With transition-state theory on PBEsol with r²SCAN+rVV10's prefactor, we obtain for a single W adatom on one layer of pseudomorphic Ir on Ru(0001) (remark: not checked against measurements; the added element's arrangement is assumed) a hopping rate per path in the easiest direction at 25 °C of 5.2 s⁻¹, a hopping rate per path in the easiest direction at 100 °C of 1200 s⁻¹, a hopping rate per path in the easiest direction at 250 °C of 600000 s⁻¹ and a hopping rate per path in the easiest direction at 400 °C of 1.9e+07 s⁻¹. With transition-state theory on r²SCAN+rVV10, we obtain for one Ru atom adsorbed on two Mo monolayers grown pseudomorphically on Ta(110) (remark: not checked against measurements; the added element's arrangement is assumed) a hopping rate per path in the easiest direction at 25 °C of 38 s⁻¹, a hopping rate per path in the easiest direction at 100 °C of 5100 s⁻¹, a hopping rate per path in the easiest direction at 250 °C of 1.4e+06 s⁻¹ and a hopping rate per path in the easiest direction at 400 °C of 3e+07 s⁻¹.